First-principles data

r2SCAN+rVV10 predicts that the reaction Ru(EtCp)2 → C14H17Ru* + H* (by C-H scission; Ru(EtCp)2 = bis(ethylcyclopentadienyl)ruthenium) at a full inhibitor layer of (dimethylamino)trimethylsilane (bound by SiMe3(NMe2) → SiC5H14N* + ½ H2; 2.2 per nm²), less one molecule per cell, on Ru(10$\bar{1}$0) (clean surface) (slab cell with a surface area of 0.92 nm²) (remark: r2SCAN+rVV10's magnetism here may be an artefact) has a C–H distance between the reacting atoms in the transition state of 1.57 angstrom, a H–Ru distance between the reacting atoms in the transition state of 1.66 angstrom and a C–Ru distance between the reacting atoms in the transition state of 2.10 angstrom.
r2SCAN+rVV10 gives the reaction Hf(NMe2)4 → C8H23HfN4* + H* (by C-H scission; Hf(NMe2)4 = tetrakis(dimethylamido)hafnium) at a full inhibitor layer of tris(dimethylamino)(methyl)silane (bound by SiMe(NMe2)3 → SiC5H15N2* + C2H6N*; 1.3 per nm²) on bare W(110) (1.48 nm² cell) (remark: an unconfirmed saddle; the inhibitors move aside, over an unknown barrier) a C–H distance between the reacting atoms in the transition state of 1.81 angstrom, a H–W distance between the reacting atoms in the transition state of 1.95 angstrom and a C–W distance between the reacting atoms in the transition state of 3.25 angstrom.